{"compound": "Bi(0001) on top of Ti-terminated Ti2AlC(0001) (211 MAX structure)", "method": "r²SCAN+rVV10", "work of separation [J/m²]": 2.59, "work of adhesion (at most twice the metal's surface energy) [J/m²]": 0.622, "contact angle [degrees]": 0, "spacing [Å]": 2.33}
{"compound": "Ir(001) on top of BaO(001) (rock salt structure)", "method": "r²SCAN+rVV10", "remark": "this method failed a lab check: a work of adhesion's change between two substrates", "work of separation [J/m²]": 1.38, "work of adhesion (at most twice the metal's surface energy) [J/m²]": 1.38, "contact angle [degrees]": 128}
{"compound": "tetragonal W5Si3(101) on hexagonal ScB2(0001)", "method": "r²SCAN+rVV10", "work of separation [J/m²]": 4.87, "shortest distance across [Å]": 2.06, "contact potential [eV]": -0.871}
{"compound": "cubic CoSi(100) on hexagonal YCuO2(11-22)", "method": "r²SCAN+rVV10", "remark": "this method failed a lab check: work of separation", "work of separation [J/m²]": 1.81}
{"compound": "P63/mmc TaS2(0001) on P63/mmc Ta2GaC(0001)", "method": "r²SCAN+rVV10", "work of separation [J/m²]": 2.93, "shortest distance across [Å]": 2.43, "contact potential [eV]": 0.983}
{"compound": "Fm-3m K2SiF6(110) on Cmc21 HfGeTe4(010)", "method": "r²SCAN+rVV10", "work of separation [J/m²]": 0.131, "shortest distance across [Å]": 3.28, "interface dipole [eV]": -0.0664}
{"compound": "Fm-3m ZrN(100) on Fm-3m ZrC(100)", "method": "r²SCAN+rVV10", "work of separation [J/m²]": 4.17, "shortest distance across [Å]": 2.26, "contact potential [eV]": -1.78}
{"compound": "P63/mmc Ru(0001) on P42/mnm Bi2MgO6(101)", "method": "r²SCAN+rVV10", "remark": "this method failed a lab check: work of separation", "work of separation [J/m²]": 4.30}
{"compound": "rock-salt LiF(100) on trigonal La2O3(0001)", "method": "r²SCAN+rVV10", "work of separation [J/m²]": 0.473, "shortest distance across [Å]": 2.01, "interface dipole [eV]": -0.171}
{"compound": "rock-salt LiF(100) on cubic HfPdSn(100)", "method": "r²SCAN+rVV10", "work of separation [J/m²]": 0.399, "shortest distance across [Å]": 2.16, "interface dipole [eV]": -1.80}
{"compound": "P63/mmc MoS2(0001) on P63/mmc InSe(0001)", "method": "r²SCAN+rVV10", "work of separation [J/m²]": 0.262, "shortest distance across [Å]": 3.45, "interface dipole [eV]": -0.00189}
{"compound": "rhombohedral AlF3(01-12) on rhombohedral BaTiF6(01-12), lattice match 2", "method": "r²SCAN+rVV10", "work of separation [J/m²]": 0.893, "shortest distance across [Å]": 1.74, "interface dipole [eV]": 2.33}